compound; space group; method; hole mass (normal to the bc plane) [m_e]; hole mass (along c) [m_e]; hole mass (along b) [m_e]
LiNaPr2Te4; P2/m, #10; r²SCAN+rVV10; 0.30; 1.5; 1.5